Formula	Functional	Remark	BDE at 298 K [kJ/mol]
gas-phase reaction LaMeCl2 → LaCl2 + Me	ωB97M(2)//PBE0-D3(BJ)	not checked against measurements	271.6
gas-phase reaction WO(NEt2)4 → WO(NEt2)3 + NEt2	ωB97M(2)//PBE0-D3(BJ)	not checked against measurements	260.1
gas-phase reaction SiCl2(NH3) → SiCl2 + NH3	CCSD(T)//PBE0-D3(BJ)	not checked against measurements	83.1
the gas-phase reaction GeMe3(NEt2) → GeMe3 + NEt2	ωB97M(2)//PBE0-D3(BJ)	not checked against measurements	318.9